Simulation summary

crystal  space group  method  result
Tl2ZrI2Cl4  C2/m  r2SCAN + SOC  valence spin splitting 0.00 meV; valence spin splitting coefficient α 0.00 eV Å; conduction spin splitting 0.00 meV; conduction spin splitting coefficient α 0.00 eV Å
monoclinic lithium plutonium chloride (Li3PuCl7)  Cm, #8  r2SCAN+rVV10  formation energy -2.08 eV per atom